crystal  space group  method  result
Sr3ZnRu2O9  P21/c  DFT-r2SCAN  electron mass (along b) 3.7 m_e; electron mass (at 3° from c) 6.0 m_e; electron mass (at 3° from the normal to the bc plane) 14 m_e
ZnIrNiBa  R3m, no. 160  DFT-r2SCAN  shear modulus 24.1 GPa; Young's modulus 65.7 GPa; Poisson ratio 0.36; density 8.62 g/cm³; hydrostatic bulk modulus 74.6 GPa; universal anisotropy index 8.2
SnAg$_2$LaGe  I4mm, no. 107  DFT-r2SCAN  bulk modulus 79 GPa
NiSc$_2$GeSi  C2/m, no. 12  DFT-r2SCAN  Curie temperature 139 K; mean field temperature 217 K; Curie Weiss temperature 217 K; magnon bandwidth 276 meV